DFT results

Q: What does HSE06 on r2SCAN geometries give for an O atom (bonded to 3 Ga; 2.70 Å from the defect) at an O vacancy holding two H (charge +2; as one H on metal and a hydroxyl; the missing O was bonded to 3 Ga; nearest metals Ga at 1.8 Å, Ga at 2.0 Å, Ga at 2.2 Å, Ga at 3.1 Å and Zn at 3.6 Å) in Ga-Zn-O in the amorphous phase (Ga:Zn at. ratio 5:1) (remark: such values missed their lab check; a learned potential made the glass)?
A: The C_Q(¹⁷O) is 4.98 MHz.

Q: What does r2SCAN+rVV10 give for Cl adsorbed on clean Ge(100)-p(2×2) with tilted dimers, 9.4 atoms/nm² (1.28 nm² supercell) (remark: a rebuilt layer, which a real surface needn't reach; from a provisional projection)?
A: The bond-averaged Cl-Ge ICOHP for added Cl atoms with Ge coordination number 1 is -6.42 eV and the ICOBI_avg (Cl–Ge) for added Cl with 1 Cl–Ge bonds is 0.89.

Task: estimate the r2SCAN meta-GGA result for an added Ir atom in a-ZnSnO3 (in charge state +3, mean value across supercells) (remark: a learned potential made the glass).
Answer: Bader charge of Ir at the start of migration 1.43 e, total magnetization at the starting point of the migration path 0.0 Bohr magnetons, nearest-neighbour distance of Ir in the initial state of migration 1.94 Å and strain energy of the glass in the initial state of migration 5.27 eV

Q: What does DFT-LDA give for bilayer AlTe (GaSe type), antiparallel, AbbA BaaB (stacking sequence read from the bottom up, capital letters denote anions) (remark: not checked against measurements)?
A: The energy of the valence band top measured from the vacuum level above is -5.182 eV and the conduction band minimum relative to the top vacuum level is -3.978 eV.

Task: estimate the DD-PBE0 on r2SCAN geometries result for an added Sn atom in a-Si2N2O (q = 0, ensemble mean over amorphous models, lowest-energy site in each) (remark: not checked against measurements; a learned potential made the glass; the guest binds to a flaw of the glass in some cells).
Answer: insertion energy relative to an isolated Sn atom -1.39 eV

Task: estimate the HSE06 hybrid DFT result for interstitial Li in B4C (Cm) (with the pure elements as reservoirs) (remark: a lower state may be missing; not checked against measurements).
Answer: defect formation energy at mid-gap 0.76 eV, ground-state defect charge for E_F − E_V = E_g/2 1 e and formation energy at the VBM for charge state +1 -1.15 eV

Task: estimate the HSE06 ΔSCF on r2SCAN+rVV10 geometries result for an O atom (bonded to C, and to Hf of the surface) of intact adsorbed acetic acid on hydroxylated (-111) surface of monoclinic HfO2 (2.3 terminal OH/nm², 2.3 bridging OH/nm², 2.3 H2O/nm²) (surface coverage 0.76 nm⁻²) (remark: its lab check passed, but had no case like this; at best metastable, as a reacted form is lower).
Answer: BE(O 1s) relative to E_vac of the surface prior to adsorption (single-line experimental calibration) 537.44 eV and O 1s binding energy shift relative to the substrate peak 2.72 eV

Task: estimate the DD-RSH-CAM result for the point defect Mg(Si) in zircon-type hafnium silicate.
Answer: distance between Mg and its nearest neighbor O in the -2 charge state 1.84 Å and off-center displacement of Mg (charge state -2) 0.00 Å

Q: What does HSE06 hybrid DFT give for the C interstitial near the SiO2/4H-SiC(1-100) interface (a-SiO2, 1.0 Å from interface 1, bonding 1 C + 1 O (charge +2) / 1 O (charge -2)) (remark: one site in one model; one charge is only metastable; includes a wider rearrangement of the stack; its rebonding leaves an atom further out short of a bond; this method missed its lab check; includes rebonding)?
A: The E_opt(-2 → -1) above E_V of 4H-SiC is 1.68 eV, the relaxation energy after the vertical transition from charge -2 to -1 is 1.78 eV and the ΔQ (-1/-2) is 4.8 amu^½ Å.

Task: estimate the optB86b-vdW on r2SCAN geometries result for the point defect Pd(i) in dimolybdenum nitride (I41/amd, #141) (remark: not checked against measurements; the host's order may not be its lowest; the perfect host can distort, which makes this less sure; a lower, disordered structure isn't counted).
Answer: heat of solution of Pd from bulk palladium 4.02 eV

Q: What does r2SCAN+rVV10//rev-vdW-DF2 give for CH3C(O)O/Ir(100) (remark: the same calculation in rev-vdW-DF2 missed its lab check)?
A: The energy of formation from CH4(g), H2O(g) and H2(g) is 1.32 eV.

Task: estimate the r2SCAN+rVV10//rev-vdW-DF2 result for the AlBr2Cl* → AlBr2* + Cl* step on Al-terminated D0₂₃-ZrAl3(110) (remark: this method puts whole depositions too far uphill).
Answer: energy change of the surface reaction, each species adsorbed on its own -0.05 eV

Q: What does RPBE//r2SCAN+rVV10 give for the removal of one surface atom as Co(g) on initially clean Co(0001) after adsorption of 4.8 H atoms per nm² (0.63 nm² supercell) (remark: not checked against measurements; an upper bound)?
A: The removal energy at the easiest site found, with any ligands taken from the surface is 5.61 eV.

Q: What does r2SCAN on HSE06 geometries give for the point defect Ga(P) in zinc-blende gallium phosphide (F-43m, #216) (charge 0, spin 1, about C3v symmetry, nucleus: P with 4 Ga at 2.36 to 2.37 Å, 3.86 Å from the atom with the most spin, mean of 6 alike) (remark: the ground state is unsure; the isotropic part lacks core polarization)?
A: The isotropic hfcc a(³¹P) is 40.9 MHz and the ³¹P dipolar HFC A_dip (A∥ = A_iso + 2A_dip) is 11.8 MHz.

Task: estimate the DD-PBE0 on HSE06 geometries result for Sc on Mg's site next to a vacancy of Mg in MgO (Fm-3m) (charge +2, spin 3/2, about C2v symmetry, nucleus: O with 6 Mg at 2.08 to 2.13 Å, 2.95 Å from the atom with the most spin, mean of 4 alike).
Answer: ¹⁷O isotropic hyperfine coupling constant -0.49 MHz, ¹⁷O anisotropic HFCC A_aniso (A∥ = A_iso + 2A_aniso) -1.17 MHz, oxygen-17 quadrupole coupling constant (QCC) -0.50 MHz and atomic spin population (Voronoi partitioning) 0.018 electrons

Q: What does RPBE at r2SCAN's lattice give for N on O's site in cubic Sc2O3 (Ia-3) (charge +2, C1 symmetry, local vibrational mode: the only one, mainly a stretch of O-N) (remark: its lab check passed, but had no case like this)?
A: The harmonic vibrational frequency is 1027 cm-1.